Within r²SCAN, Pd8Au2In in C2/m is found to have an occupation n_4d per Pd atom of 9.4, a DOS-weighted average of E − E_F over occupied Pd 4d states of -2.28 eV, an occupation n_5d per Au atom of 9.7, a DOS-weighted average of E − E_F over occupied Au 5d states of -3.95 eV, an occupation n_5s per In atom of 1.1 and a DOS-weighted average of E − E_F over occupied In 5s states of -6.32 eV.
Rh7Sc3As4 in C2/m was studied in r²SCAN, where its enthalpy of formation equals -0.93 eV per atom.
Within r²SCAN+rVV10, BiTlSeS in R3m is found to have an average Bader volume of Tl of 29.9 Å^3, an average Bader volume of Bi of 23.1 Å^3, an average Bader volume of Se of 31.6 Å^3 and an average Bader volume of S of 27.9 Å^3.
Within HSE06, CoLa3O7 in Cmcm is found to have a largest magnitude of the magnetisation integrated over one Co-centred atomic sphere of 1.91 Bohr magnetons and a largest magnitude of the magnetisation integrated over one O-centred atomic sphere of 0.19 Bohr magnetons.